{"formula": "orthorhombic Nb4Ta3N7", "sg": "Amm2", "xc": "DFT (LDA)", "density of states within about 0.4 eV of the Fermi energy [states/eV per atom]": 0.133}
{"formula": "rhombohedral VZrHfTe6", "sg": "R3", "xc": "r2SCAN+D3(BJ)-ATM", "density of states within about 0.4 eV of the Fermi energy [states/eV per atom]": 0.458, "near-EF spin polarization [%]": 54.34, "maximum local spin moment [Bohr magnetons]": 2.034}
{"formula": "cubic InNi4Y", "sg": "F-43m", "case": "neutral In vacancy, 24-atom cell", "xc": "hybrid DFT (HSE06)", "density of states within about 0.4 eV of the Fermi energy [states/eV per atom]": 0.513}
{"formula": "trigonal Sn6InCu3Au2", "sg": "P-3m1", "case": "neutral Sn vacancy (site 2 of 3), 36-atom cell", "xc": "DFT-PBEsol", "density of states within about 0.4 eV of the Fermi energy [states/eV per atom]": 0.394}
{"formula": "tetragonal Cu6MgSi2", "sg": "P4/mmm", "case": "neutral Si vacancy, 36-atom cell", "xc": "DFT (r2SCAN)", "density of states within about 0.4 eV of the Fermi energy [states/eV per atom]": 0.280}
{"formula": "tetragonal In5AgY", "sg": "P4/mmm", "case": "Cd incorporated on the In sublattice (12-fold site), 1 in 20", "xc": "DFT-PBEsol", "density of states within about 0.4 eV of the Fermi energy [states/eV per atom]": 0.413}
{"formula": "Ti3Mo2Si3", "sg": "Amm2", "xc": "SCAN+rVV10", "density of states within about 0.4 eV of the Fermi energy [states/eV per atom]": 0.689}
{"formula": "CuZnRhO4", "sg": "Imma", "case": "Au substituting for Zn, 1 in 4", "xc": "DFT-PBEsol", "density of states within about 0.4 eV of the Fermi energy [states/eV per atom]": 0.610}
{"formula": "tetragonal Ta2ZrN", "sg": "P4/nmm", "case": "C incorporated on the N sublattice, 1 in 8", "xc": "DFT (r2SCAN)", "density of states within about 0.4 eV of the Fermi energy [states/eV per atom]": 0.606}
{"formula": "cubic CdO (cadmium(II) oxide)", "sg": "Fm-3m", "case": "Se incorporated on the Cd sublattice, 1 in 16", "xc": "MS1", "density of states within about 0.4 eV of the Fermi energy [states/eV per atom]": 0.066}
{"formula": "tetragonal Co3Ru3WTi", "sg": "P4mm", "case": "Zr incorporated on the Ti sublattice, 1 in 4", "xc": "hybrid DFT (HSE06)", "density of states within about 0.4 eV of the Fermi energy [states/eV per atom]": 0.635}
{"formula": "hexagonal Pd3Ca2Sb", "sg": "P6_3/mmc", "case": "Sn incorporated on the Sb sublattice, 1 in 6", "xc": "AM05", "density of states within about 0.4 eV of the Fermi energy [states/eV per atom]": 0.487}
{"formula": "monoclinic Ti6NbZrSi8", "sg": "P2/m", "xc": "TM", "density of states within about 0.4 eV of the Fermi energy [states/eV per atom]": 0.597}
{"formula": "orthorhombic Ga5Cu2Ba", "sg": "Immm", "xc": "optPBE-vdW", "density of states within about 0.4 eV of the Fermi energy [states/eV per atom]": 0.328}
{"formula": "B2 nickel monoaluminide", "xc": "DFT (LDA)", "density of states within about 0.4 eV of the Fermi energy [states/eV per atom]": 0.438}
{"formula": "tetragonal Al9Hf2Sc", "sg": "P4/mmm", "case": "neutral B interstitial, 24-atom cell", "xc": "MVS", "density of states within about 0.4 eV of the Fermi energy [states/eV per atom]": 0.318}